Calculated properties

* KAlBr4 (space group I41/a): DFT-r2SCAN net moment 0.00 μB/atom
* CsTaSeF4 (space group Ama2): r²SCAN+rVV10 net moment 0.00 μB/atom
* BaCaH2I2 (space group P4mm): rev-vdW-DF2 net moment 0.00 μB/atom
* BaPtBr6 (space group F-43m): r²SCAN+rVV10 net moment 0.00 μB/atom